Computed values

Within r²SCAN with semicore states, an O atom (bonded to 3 In and 1 Zn at 2.06 to 2.30 Å) (the higher in coupling of 2 such) in a-InGaZnO4 model prepared by cooling at 270 K/ps (defect-free, quenched sample 4) (remark: such values missed their lab check; a learned potential made the glass) is found to have a quadrupole coupling C_Q of ¹⁷O of 1.90 MHz.

Within PBEsol (partly with r²SCAN force constants) + T-matrix and Boltzmann transport, substitutional Sc in cubic diamond (C) (charge +1, no free-carrier scattering) (remark: the same calculation in r2SCAN missed its lab check on dopants that give free carriers; rough, as its electronic state depends on the k-points; rough, as it relaxed to another structure than r2SCAN's; that move may be an artifact of one k-point; rough, as its distortion may be an artifact of one k-point) is found to have a threshold defect concentration (lowering the lattice thermal conductivity at 300 K by 10%) of 1.1e+18 cm⁻³ and a threshold defect concentration (lowering the lattice thermal conductivity at 300 K by 50%) of 1.5e+19 cm⁻³.

Al0.67Sc0.33N (wurtzite), Y content 8.33% of cation sites ((0001) film at -1% biaxial strain, one quasi-random Al28Sc16Y4N48 cell) was studied in PBEsol (remark: the same calculation in HSE06 missed its lab check), where its calculated band gap (counting any defect levels) equals 3.08 eV.

Within transition-state theory on rev-vdW-DF2//r²SCAN+rVV10, bis(ethylcyclopentadienyl)ruthenium adsorbed on a-HfO2 (6.7 OH/nm²) (1.19 nm² cell) (remark: not checked against measurements; crowded by its periodic images; one patch of a glass that a learned potential made) is found to have a Arrhenius activation energy of molecular desorption (250 °C) of 1.05 eV, a log10 of the rate constant of molecular desorption in s⁻¹ (150 °C) of 5.0, a log10 of the rate constant of molecular desorption in s⁻¹ (250 °C) of 7.5, a log10 of the rate constant of molecular desorption in s⁻¹ (350 °C) of 9.1 and a log10 of the rate constant of molecular desorption in s⁻¹ (450 °C) of 10.2.

An In atom (with a share of the trapped electrons; neighbours O at 2.11, 2.23, 2.27 and 2.46 Å; nearest metal Ga at 2.66 Å; 4.24 Å from the defect) at interstitial H (charge -1; as a hydroxyl; nearest metals Ga at 2.4 Å, Ga at 2.5 Å, Ga at 2.9 Å, In at 3.1 Å and Ga at 3.3 Å) in amorphous mixed oxide of indium, gallium and zinc in the atomic proportions 1:4:1 was studied in LAK on r²SCAN geometries (remark: such values missed their lab check, which had only other elements; a learned potential made the glass; metals trap two of the electrons, and in HSE06 such forms are almost never as stable as charge +1), where its quadrupole coupling C_Q of ¹¹⁵In equals -444 MHz and its field-gradient asymmetry η equals 0.17.

An O atom (bonded to 1 In and 2 Ga; 3.57 Å from the defect) at interstitial H (charge +1; as a hydroxyl; nearest metals Zn at 2.4 Å, Zn at 2.6 Å, In at 2.7 Å, In at 2.7 Å and In at 2.8 Å) in amorphous mixed oxide of indium, gallium and zinc in the atomic proportions 2:2:1 was studied in r2SCAN (remark: not checked against measurements; a learned potential made the glass; without the cell's charged background, about 0.2 eV higher per unit of positive charge; with the core hole its sign may differ), where its initial-state O 1s binding-energy shift (relative to its element's mean in the defect-free film) equals 0.58 eV and its initial-state O 1s binding-energy shift (relative to the same atom without the defect) equals -0.12 eV.

Within RPBE//rev-vdW-DF2, CH3C(CH)O* + O* -> CH3C(C)O* + OH* on Mo (321) is found to have an activation barrier from the separately adsorbed reactants of 1.49 eV.

Within r²SCAN+rVV10, the reaction [C2F3O2]* + Hf(NMe2)4 → NMe2* + [C2F3O2]Hf(NMe2)3 (Hf(NMe2)4 = tetrakis(dimethylamido)hafnium) at a full inhibitor layer of CF3COOH (bound by CF3COOH + OH* → C2O2F3* + H2O; 3.4 per nm²), less one molecule per cell, on a-SiO2 (4.1 OH/nm²) (1.45 nm² cell) (remark: an unconfirmed saddle; one patch of a glass that a learned potential made; the slab has a lower form) is found to have a Bader charge of the reacting Si atom at the transition state of 3.33 e, a Bader charge of the reacting O atom at the transition state of -1.43 e, a Bader charge of the reacting Hf atom at the transition state of 2.40 e and a Bader charge of the reacting N atom at the transition state of -1.25 e.

Within r2SCAN, substitutional Hf in diamond cubic Si (Fd-3m, no. 227) (remark: may be far off, from a poor partition) is found to have a Bader charge of the Hf atom (defect charge +2) of 1.49 e, a Bader charge of the Hf atom (defect charge +1) of 1.45 e and a Bader charge of the Hf atom (defect charge 0) of 1.42 e.

F substituting for O adjacent to F substituting for O in cubic Y2O3 (Ia-3, no. 206) (in its lowest form at each charge) was studied in HSE06 (remark: the supercell may bias an open shell's anisotropy; not checked against measurements), where its transition level above the valence band top at a hydrostatic volume change of -1.5% (0/-1) equals 5.315 eV, its transition level above the valence band top at a hydrostatic volume change of +1.5% (0/-1) equals 5.182 eV, its transition level above the valence band top at -2% biaxial strain in the (001) plane in the most favourable orientation (0/-1) equals 5.292 eV, its transition level above the valence band top at +2% biaxial strain in the (001) plane in the most favourable orientation (0/-1) equals 5.121 eV, its transition level above the valence band top at -1% strain under uniaxial stress along [110] in the most favourable orientation (0/-1) equals 5.253 eV and its transition level above the valence band top at +1% strain under uniaxial stress along [110] in the most favourable orientation (0/-1) equals 5.221 eV.

Within scalar-relativistic r²SCAN, the Ta + Re system (two neutral atoms in free space) (lowest electronic state found) is found to have a highest occupied orbital energy (0.45 Å apart) of -3.15 eV, a highest occupied orbital energy (0.5 Å apart) of -3.02 eV, a highest occupied orbital energy (0.6 Å apart) of -2.43 eV, a highest occupied orbital energy (0.7 Å apart) of -2.47 eV, a highest occupied orbital energy (0.8 Å apart) of -3.07 eV and a highest occupied orbital energy (0.9 Å apart) of -3.27 eV.

Within r²SCAN + a wind-force scattering model, the jump of one solute Mo atom into a neighboring Ru vacancy in Ru (P6_3/mmc, no. 194) (2.7 Å jump with fractional vector 1, 1, 0) (remark: this method missed its lab check; its sign is often wrong in transition metals) is found to have an electron-wind coefficient K, the wind's effective charge times the resistivity (negative if pushed along the electron flow) (current along the jump) of 163 μΩ cm.